DFT results

Ru [P6<sub>3</sub>/mmc, hexagonal], ordered substitutional alloy with Te occupying 1/16 of the Ru sites, Ru<sub>15</sub>Te (P-6m2), uncharged cell, stretched in the [0001] direction with all other strains free to relax
functional: RPBE
true stress σ at a tensile strain of 1%: 4.11 GPa
true stress σ at a tensile strain of 2.5%: 9.88 GPa
true stress σ at a tensile strain of 5%: 18.3 GPa
true stress σ at a tensile strain of 7.5%: 24.6 GPa
true stress σ at a tensile strain of 10%: 28.5 GPa
true stress σ at a tensile strain of 11.2%: 29.6 GPa